Al2TeSe (P4/mmm)
functional: r²SCAN
remark: doubtful
density of states within about 0.2 eV of the Fermi energy: 0.435 states/eV per atom
mean Fermi velocity ⟨v_F⟩: 8.648 10⁵ m/s